Simulation summary

1. TlAlPo2 (I4/mcm): PBEsol a 8.558 Å, c lattice constant 6.900 Å, D_calc 8.534 g/cm3, average nearest-neighbor distance ⟨d_NN⟩ 2.927 Å, average distance between Tl and its 10 nearest neighbours 3.564 Å